Simulation summary

| Compound | Space group | Method | CBM effective mass [m_0] |
|---|---|---|---|
| CdTaNO2 | P4mm, no. 99 | SCAN | 0.33 |